{"compound": "tetragonal CoRuTiZn", "space_group": "No. 99", "method": "DFT-r2SCAN", "largest sphere-integrated spin magnetisation [Bohr magnetons]": 1.23}
{"compound": "orthorhombic Bi₅La₂Mg", "space_group": "No. 65", "method": "r²SCAN+rVV10", "CIELAB lightness L*": 82, "CIELAB red-green coordinate a*": 0.00, "b*": 1, "C*_ab": 1}
{"compound": "rhombohedral Cl₂₀Cs₃MnZr₇", "space_group": "No. 167", "method": "r²SCAN+rVV10", "magnetic moment per atom [Bohr magnetons per atom]": 0.00}
{"compound": "orthorhombic Ba₂OS₃Ta", "space_group": "No. 71", "method": "DFT-r2SCAN", "partial DOS of Ba 5d states at E_F per eV and Ba atom": 0.057, "partial DOS of Ta 5d states at E_F per eV and Ta atom": 0.91, "partial DOS of O 2p states at E_F per eV and O atom": 0.022, "partial DOS of S 3p states at E_F per eV and S atom": 0.056}